Simulation summary

Compound; Symmetry; System; Functional; Remark; Result
α-aluminum oxide; R-3c; N in an interstitial position, charge +2, spin 1/2, about C1 symmetry, nucleus: O with 4 Al at 1.87 to 2.00 Å, 2.32 Å from the atom with the most spin; HSE06; a lower, rearranged state exists; p-orbital spin population in the atom's PAW sphere 0.042 electrons
HZO (HfZrO4); Pc; La-for-Hf substitution, polar orthorhombic phase, Hf and Zr in alternate (001) planes, charge 0, spin 1/2, about C1 symmetry, nucleus: O with 1 Hf at 2.02 Å, 1 Zr at 2.15 Å, 1 O at 2.28 Å and 1 La at 2.51 Å, 2.28 Å from the atom with the most spin; HSE06; "a lower, rearranged state exists; the defect's images may have set the spin's place"; p-orbital spin population in the atom's PAW sphere 0.336 electrons
wurtzite AlN; P63mc; P on Al's site, charge -1, spin 1/2, about Cs symmetry, nucleus: N with 1 P at 1.77 Å and 3 Al at 1.88 to 1.95 Å, 1.77 Å from the atom with the most spin, mean of 2 alike; HSE06; this charge is never the stable one; p-orbital spin population in the atom's PAW sphere 0.024 electrons
alpha-quartz SiO2; P3221; Y on Si's site, charge +1, spin 1, about C1 symmetry, nucleus: O with 1 Si at 1.59 Å and 1 Y at 2.06 Å, 2.59 Å from the atom with the most spin; HSE06; a lower, rearranged state exists; p-orbital spin population in the atom's PAW sphere 0.044 electrons
monoclinic zirconium dioxide; P21/c; C in an interstitial position, charge -1, spin 1/2, about C1 symmetry, nucleus: O with 4 Zr at 2.13 to 2.34 Å, 2.62 Å from the atom with the most spin; HSE06; this charge is never the stable one; p-orbital spin population in the atom's PAW sphere 0.012 electrons
IGZO (InGaZnO4); P2/m; vacancy-Si pair (V_Ga–Si_Ga), Ga and Zn ordered in rows, charge -1, spin 1/2, about C1 symmetry, nucleus: O with 1 Ga at 1.89 Å and 1 Zn at 2.00 Å, with the most spin; HSE06; this charge is never the stable one; p-orbital spin population in the atom's PAW sphere 0.656 electrons
rutile titania; -; titanium–oxygen divacancy (V_Ti–V_O), charge -1, spin 1/2, about C1 symmetry, nucleus: Ti with 6 O at 1.75 to 2.14 Å, 1.98 Å from the atom with the most spin; HSE06; this charge is never the stable one; "p-orbital spin population in the atom's PAW sphere -0.002 electrons; N_d↑ − N_d↓ in the atom's PAW sphere -0.025 electrons"
m-hafnia; -; Y-for-Hf substitution, charge 0, spin 1/2, about C1 symmetry, nucleus: O with 3 Hf at 2.04 to 2.16 Å, 2.74 Å from the atom with the most spin; HSE06; a lower, rearranged state exists; p-orbital spin population in the atom's PAW sphere 0.057 electrons
wurtzite zinc(II) oxide; -; Au-for-Zn substitution, charge 0, spin 1/2, about Cs symmetry, nucleus: O with 4 Zn at 1.98 to 2.00 Å, 3.02 Å from the atom with the most spin; HSE06; -; p-orbital spin population in the atom's PAW sphere 0.027 electrons
bixbyite indium(III) oxide; Ia-3; In-site vacancy, charge 0, spin 1/2, on the In site with 6 O at a mean 2.19 Å, about C2 symmetry, nucleus: O with 4 In at 2.16 to 2.23 Å, 2.78 Å from the atom with the most spin, mean of 2 alike; HSE06; -; p-orbital spin population in the atom's PAW sphere 0.015 electrons
wurtzite GaN; P63mc; interstitial Fe, charge +3, spin 5/2, about C3v symmetry, nucleus: N with 1 Fe at 1.94 Å and 4 Ga at 2.05 to 2.15 Å, 1.94 Å from the atom with the most spin, mean of 3 alike; HSE06; -; p-orbital spin population in the atom's PAW sphere 0.164 electrons
disilicon dinitride oxide (Si2N2O); Cmc21; H-Al pair (H_i–Al_Si), charge -1, spin 1/2, about C1 symmetry, nucleus: O with 2 Si at 1.61 to 1.63 Å, 2.46 Å from the atom with the most spin; HSE06; this charge is never the stable one; p-orbital spin population in the atom's PAW sphere 0.015 electrons
β-Si3N4; P63/m; C on N's site next to a vacancy of N, charge +1, spin 1/2, on the N site with 3 Si at a mean 1.74 Å and the N site with 3 Si at a mean 1.74 Å, about C1 symmetry, nucleus: N with 3 Si at 1.73 to 1.74 Å, 2.89 Å from the atom with the most spin; HSE06; this charge is never the stable one; p-orbital spin population in the atom's PAW sphere 0.013 electrons
tetragonal STO; I4/mcm; Cu-for-Ti substitution, charge -1, spin 1, about C1 symmetry, nucleus: O with 2 Ti at 1.97 Å and 2 Sr at 2.67 to 2.73 Å, 5.84 Å from the atom with the most spin; HSE06; some of the distortion may be the host's own; p-orbital spin population in the atom's PAW sphere 0.007 electrons
hexagonal lanthana; P-3m1; H-vacancy pair (H_i–V_O), charge -2, spin 3/2, on the O site with 4 La at a mean 2.39 Å, about C3v symmetry, nucleus: O with 6 La at 2.68 to 2.83 Å, 6.52 Å from the atom with the most spin, mean of 3 alike; HSE06; the ground state is unsure; p-orbital spin population in the atom's PAW sphere 0.004 electrons
β-gallium(III) oxide; -; As-for-O substitution, charge +2, spin 1/2, on the O site with 3 Ga at a mean 1.91 Å, about C1 symmetry, nucleus: O with 1 As at 1.83 Å and 2 Ga at 1.93 to 2.13 Å, 1.83 Å from the atom with the most spin; HSE06; this charge is never the stable one; p-orbital spin population in the atom's PAW sphere 0.037 electrons
periclase (magnesia); -; interstitial O, charge +1, spin 1/2, about C2h symmetry, nucleus: O with 6 Mg at 2.09 to 2.17 Å, 2.43 Å from the atom with the most spin, mean of 2 alike; HSE06; -; p-orbital spin population in the atom's PAW sphere 0.036 electrons
HfSiO4; I41/amd; N on O's site next to a vacancy of O, charge 0, spin 1/2, about Cs symmetry, nucleus: O with 1 Si at 1.64 Å and 2 Hf at 2.11 to 2.24 Å, 1.64 Å from the atom with the most spin, mean of 2 alike; HSE06; this charge is never the stable one; p-orbital spin population in the atom's PAW sphere 0.031 electrons
rutile germania; -; N-for-O substitution, charge +2, spin 1/2, about C1 symmetry, nucleus: O with 3 Ge at 1.89 to 1.92 Å, 2.34 Å from the atom with the most spin; HSE06; this charge is never the stable one; p-orbital spin population in the atom's PAW sphere 0.069 electrons